First-principles data

CdI2-type GeI<sub>2</sub> [P-3m1] by rSCAN (remark: doubtful) => hole mass (harmonic mean over directions) 0.872 m_e
As<sub>2</sub>BeGe [R3m], (11-20) facet, 9.7 Å film by RPBE => ionization potential 4.93 eV
alpha-cristobalite O<sub>2</sub>Si [P4<sub>1</sub>2<sub>1</sub>2], (001) facet, 10.6 Å film by PW91 (remark: doubtful: it includes the strain energy of another functional's geometry) => surface energy 1.88 J/m2 [expt.: O2Si (phase not stated): mean surface energy = 0.307 J/m² (silica)]
MoNbS<sub>4</sub> [P-3m1], arsenic substituting for sulfur (AsS) (site 4 of 4), 4.17% As by DFT-LDA (remark: doubtful) => density of states within about 0.4 eV of the Fermi level 0.450 states/eV per atom
NbO<sub>4</sub>W [Cmmm], (010) facet, 10.6 Å film by optB88-vdW => work function 4.75 eV
ordered Ge<sub>0.5</sub>Si<sub>0.5</sub>O<sub>2</sub> [P2<sub>1</sub>/c], (001) facet, 9.4 Å film by DFT (PBEsol) (remark: doubtful: it includes the strain energy of another functional's geometry) => surface energy 1.78 J/m2
B<sub>4</sub>N<sub>3</sub>P [Cm], (010) facet, 6.8 Å film by DFT-LDA (remark: doubtful: it includes the strain energy of another functional's geometry) => surface energy 0.91 J/m2
IrSbS [Pmn21] by rev-vdW-DF2 => calculated widest gap near the Fermi level 0.463 eV, calculated gap between filled and empty levels 0.463 eV
ordered Mg<sub>0.5</sub>Zn<sub>0.5</sub>S<sub>0.5</sub>Se<sub>0.5</sub> [P3m1], (11-20) facet, 4.0 Å film by DFT (PBEsol) => surface energy 0.36 J/m2
TaGaAs [C2], (001) surface, 11.3 Å film by DFT-LDA => density of states within about 0.2 eV of the Fermi level 0.516 states/eV per atom
SrIn2P2 [P63/mmc], (11-20) surface, 8.2 Å film by DFT (PBEsol) => surface energy 0.81 J/m2
ordered K<sub>0.5</sub>Na<sub>0.5</sub>ZnF<sub>3</sub> [Fm-3m] by SevenNet-l3i5 (machine-learned potential) => shear modulus (Hill average) 32.62 GPa, Young's modulus (Hill average) 85.12 GPa, highest zone-centre vibration of the computed cell 511.8 cm⁻¹, Poisson's ratio (Hill average) 0.305, longitudinal speed of sound in a polycrystal 5.592 km/s, transverse speed of sound in a polycrystal 2.963 km/s
Bi2NbVO8 [I-4m2] by r2SCAN meta-GGA => calculated band gap 2.96 eV
As<sub>9</sub>Ba<sub>7</sub>Ga<sub>4</sub> [Pmmn], silicon substituting for arsenic (SiAs) (site 5 of 5), 1 in 18 by DFT (PBEsol) (remark: doubtful) => density of states within about 0.4 eV of the Fermi level 0.166 states/eV per atom
Ni, film with its surfaces parallel to the (0001) planes, about 10 Å thick by DFT (PBEsol) => lattice constant a 2.447 Å, mean distance to the nearest neighbour 2.432 Å, height between the outermost atoms 7.968 Å
Mn2S3O [Pmn21] by DFT (PBEsol) (remark: not the ground state) => density 4.032 g/cm³, mean distance to the nearest neighbour 2.083 Å, lattice constant a 3.122 Å, lattice constant b 9.964 Å, lattice constant c 5.881 Å, mean distance from O to its 3 nearest neighbours 1.941 Å
B<sub>2</sub>CLuNi<sub>2</sub> [I4/mmm], (100) facet, 5.1 Å film by r2SCAN meta-GGA => work function 4.26 eV
Ag<sub>6</sub>InLiO<sub>4</sub> [R-3m] by r2SCAN meta-GGA => volume 18.0 Å³/atom
CuTe, Sb substituting for Te in a sheet, 1 in 16 by r2SCAN+D4 => density of states within about 0.4 eV of the Fermi level 0.338 states/eV per atom
tetragonal O<sub>3</sub>W [P4/ncc], (100) facet, 10.5 Å film by DFT (PBE) => ionization potential 8.41 eV
ordered PdTe<sub>0.5</sub>S<sub>1.5</sub> [Pc] by DFT (PBEsol) => volume 19.6 Å³/atom
ordered Ta<sub>0.5</sub>Nb<sub>0.5</sub> [Pm-3m] by DFT-LDA => bulk modulus 211 GPa
NbSi<sub>2</sub>, film with its surfaces parallel to the (0001) planes, about 9 Å thick by DFT (PBEsol) => lattice constant a 4.769 Å, lattice constant b 8.259 Å, mean distance to the nearest neighbour 2.565 Å, height between the outermost atoms 6.608 Å
EuTe [Fm-3m], (001) facet, 9.6 Å film by revPBE => magnetic moment 3.50 μB/atom
ordered Cd<sub>0.5</sub>Zn<sub>0.5</sub>Se<sub>0.5</sub>Te<sub>0.5</sub> [R3m], (11-20) facet, 6.5 Å film by r2SCAN meta-GGA => surface energy 0.36 J/m2
FPSrZn [P4/nmm] by PBE0@PBE => calculated smallest direct gap 2.414 eV
Sb<sub>2</sub>SeTe<sub>2</sub> [R3m], freestanding sheet, 3 layers by PBE+D3(BJ) (remark: doubtful) => ionization potential 5.25 eV
hexagonal La<sub>2</sub>O<sub>2</sub>S, (10-11) facet, 9.3 Å film by DFT-LDA (remark: doubtful: it includes the strain energy of another functional's geometry) => surface energy 0.75 J/m2
vacancy-ordered double perovskite Cs<sub>2</sub>I<sub>6</sub>Te, hafnium substituting for tellurium (HfTe), 1 in 4 by DFT (PBEsol) => substitution energy -3.83 eV
Ag<sub>2</sub>AlSc [Fm-3m], (110) facet, 9.2 Å film by DFT (PBE) => density of states within about 0.2 eV of the Fermi level 0.551 states/eV per atom
GaAlN2 [Cm], Ge substituting for Ga (site 1 of 3), 1 in 9 by r2SCAN+SOC (remark: doubtful: it includes the strain energy of another functional's geometry) => substitution energy 3.18 eV
ordered Sn<sub>0.5</sub>Ge<sub>0.5</sub>Bi<sub>2</sub>Te<sub>4</sub> [C2/m], freestanding sheet, 2 layers by HSE06@PBE => ionization potential 5.07 eV